Calculated properties

In2 S1 Se2 (space group R-3m) / LDA / Voigt–Reuss–Hill shear modulus 20.93 GPa / Young's modulus (Voigt–Reuss–Hill average) 54.06 GPa / C11 105.2 GPa / C12 43.73 GPa / C13 24.28 GPa
Br2 Cd1 Cl2 K2 (space group C2/m), -2.25% isotropic strain within the (001) plane / r2SCAN (remark: without LO-TO splitting) / maximum zone-center phonon frequency (no LO-TO splitting) 227 cm^-1
Ba2 Lu1 O5 Y1 (space group P1) / B3LYP+SOC / theoretical band gap 4.29 eV
ordered TiS0.5Se0.5Te (space group Imm2) / PBEsol / Voigt–Reuss–Hill shear modulus 22.98 GPa / Young's modulus (Voigt–Reuss–Hill average) 58.24 GPa / Poisson's ratio (Voigt–Reuss–Hill average) 0.267 / longitudinal sound velocity v_l (polycrystalline) 3.691 km s⁻¹ / S-wave velocity of the polycrystalline material 2.080 km s⁻¹